{"formula": "defect complex of an oxygen vacancy and an added fluorine atom near the a-SiO2/a-InGaZnO4 heterointerface", "case": "3.3 Å into the amorphous InGaZnO4 from interface 1", "xc": "HISS", "remark": "one site in one model; includes a wider rearrangement of the stack; not checked against measurements", "binding energy (positive if bound) relative to a free F atom (charge +1 before and after) [eV]": 5.45, "binding energy (positive if bound) relative to a free F atom (Fermi level at the CBM of amorphous InGaZnO4) [eV]": 5.06}
{"formula": "C dangling bond (backed by three C, a C on a Si site of the top layer) with added F near the interface of SiO2 on the polar faces of 4H-SiC (model 4)", "case": "1.1 Å into the 4H-SiC from interface 1, the Si face, (0001), of 4H-SiC against SiO2", "xc": "HISS", "remark": "one site in one model; the site was built around H, so may be tight; a lower structure may be missing; not checked against measurements", "binding energy (positive if bound) relative to a free F atom (charge 0 before and after) [eV]": 4.44, "binding energy (positive if bound) relative to a free F atom (Fermi level at the VBM of 4H-SiC) [eV]": 2.78, "binding energy (positive if bound) relative to a free F atom (Fermi level at mid-gap of 4H-SiC) [eV]": 4.44, "binding energy (positive if bound) relative to a free F atom (Fermi level at the CBM of 4H-SiC) [eV]": 4.44}
{"formula": "defect complex of an oxygen vacancy and an added fluorine atom near the a-Al2O3/a-InGaZnO4 heterointerface", "case": "1.6 Å into the amorphous InGaZnO4 from interface 2", "xc": "HSE", "remark": "one site in one model; includes a wider rearrangement of the stack; not checked against measurements", "binding energy (positive if bound) relative to a free F atom (charge +1 before and after) [eV]": 5.56}
{"formula": "an O vacancy with added F near the interface of amorphous HfO2 on amorphous InGaZn4O7", "case": "6.7 Å into the amorphous InGaZn4O7 from interface 1", "xc": "r²SCAN", "remark": "one site in one model; a lower structure may be missing; not checked against measurements", "binding energy (positive if bound) relative to a free F atom (Fermi level at the VBM of amorphous InGaZn4O7) [eV]": 3.06, "binding energy (positive if bound) relative to a free F atom (Fermi level at mid-gap of amorphous InGaZn4O7) [eV]": 3.72, "binding energy (positive if bound) relative to a free F atom (Fermi level at the CBM of amorphous InGaZn4O7) [eV]": 4.38}
{"formula": "Si dangling bond (backed by two Si and one O) with added F near the interface of HfO2/nitrided SiO2 on Si(001)", "case": "0.4 Å into the Si from interface 1, the upper (001) face of Si against SiO2", "xc": "HISS", "remark": "one site in one model; the site was built around H, so may be tight; a lower structure may be missing; not checked against measurements", "binding energy (positive if bound) relative to a free F atom (charge 0 before and after) [eV]": 6.24, "binding energy (positive if bound) relative to a free F atom (Fermi level at the VBM of Si) [eV]": 5.83, "binding energy (positive if bound) relative to a free F atom (Fermi level at mid-gap of Si) [eV]": 6.24, "binding energy (positive if bound) relative to a free F atom (Fermi level at the CBM of Si) [eV]": 6.24}
{"formula": "defect complex of an oxygen vacancy and an added fluorine atom near the a-HfO2/a-InGa3Zn2O8 heterointerface", "case": "0.7 Å into the amorphous InGa3Zn2O8 from interface 1", "xc": "HSE", "remark": "one site in one model; a nearby site is lower; a lower state of another sort isn't counted; a lower structure may be missing; not checked against measurements", "binding energy (positive if bound) relative to a free F atom (Fermi level at the VBM of amorphous InGa3Zn2O8) [eV]": 1.62, "binding energy (positive if bound) relative to a free F atom (Fermi level at mid-gap of amorphous InGa3Zn2O8) [eV]": 3.05, "binding energy (positive if bound) relative to a free F atom (Fermi level at the CBM of amorphous InGa3Zn2O8) [eV]": 4.48}
{"formula": "SiO2 on Si(001)", "case": "Si dangling bond (backed by three Si, a model of the Pb1 centre) with added F near the interface, 0.7 Å into the Si from interface 2", "xc": "r²SCAN", "remark": "one site in one model; the site was built around H, so may be tight; a lower structure may be missing; not checked against measurements", "binding energy (positive if bound) relative to a free F atom (charge 0 before and after) [eV]": 5.76, "binding energy (positive if bound) relative to a free F atom (Fermi level at the VBM of Si) [eV]": 5.76, "binding energy (positive if bound) relative to a free F atom (Fermi level at mid-gap of Si) [eV]": 5.76, "binding energy (positive if bound) relative to a free F atom (Fermi level at the CBM of Si) [eV]": 5.70}
{"formula": "Se vacancy with added F near the interface of amorphous HfO2 on monolayer WSe2", "case": "1.6 Å into the monolayer WSe2 from interface 1", "xc": "HSE06+D3(BJ)", "remark": "one site in one model; not checked against measurements", "binding energy (positive if bound) relative to a free F atom (charge 0 before and after) [eV]": 4.12, "binding energy (positive if bound) relative to a free F atom (Fermi level at the VBM of monolayer WSe2) [eV]": 4.91}
{"formula": "defect complex of an oxygen vacancy and an added fluorine atom near the a-HfO2/a-In3GaZn2O8 heterointerface", "case": "0.8 Å into the amorphous HfO2 from interface 1", "xc": "HISS", "remark": "one site in one model; the defect moves or rebonds away from this site; a lower structure may be missing; not checked against measurements", "binding energy (positive if bound) relative to a free F atom (Fermi level at the VBM of amorphous In3GaZn2O8) [eV]": 1.93, "binding energy (positive if bound) relative to a free F atom (Fermi level at mid-gap of amorphous In3GaZn2O8) [eV]": 3.53, "binding energy (positive if bound) relative to a free F atom (Fermi level at the CBM of amorphous In3GaZn2O8) [eV]": 5.12}